DFT results

We ran PBE+D3(BJ) on a sheet of Hf2P3I3 in Pm (3 layers) (remark: doubtful: the cells may differ in a second way, such as a distortion that only some of them made, so their differences needn't come from the stated change) and found that its mean distance to the nearest neighbour is 2.630 Å and its mean spacing of the layers is 9.132 Å.
We ran r2SCAN0 on a neutral Li interstitial (Li_{i}) in BN in P-6m2, hexagonal (48-atom cell) and found that its theoretical gap between filled and empty levels is 1.209 eV.